Q: What does HSE give for B on N's site next to a vacancy of N in h-BN in P63/mmc (at the measured lattice, charge 0, spin 1/2, about Cs symmetry, nucleus: B with 2 N at 1.39 to 1.40 Å, 2.71 Å from the atom with the most spin) (remark: in a test radical the isotropic part was over 25% off the all-electron value)?
A: The principal ¹¹B hyperfine coupling constant of smallest magnitude is -6.01 MHz, the intermediate-magnitude principal value of A(¹¹B) is -7.67 MHz, the principal ¹¹B hyperfine coupling constant with the largest absolute value is -8.03 MHz and the core-polarization contribution to the ¹¹B isotropic hyperfine coupling constant is 1.02 MHz.